First-principles data

Be-substituted polar orthorhombic Hf0.5Zr0.5O2 with Be on 3.12% of cation sites and 1.56% of the O sites vacant to compensate it (Zr16Hf15BeO63 SQS (one configuration), (111) film strained biaxially by -2%, collective polarization reversal, o-t-o path) was studied in r2SCAN (remark: the same calculation in r2SCAN+rVV10 missed its lab check; the tetragonal structure is distorted; real films switch at far lower fields), where its intrinsic coercive field from the path's steepest slope (forward) equals 14.0 MV/cm and its intrinsic coercive field from the path's steepest slope (backward) equals 7.0 MV/cm.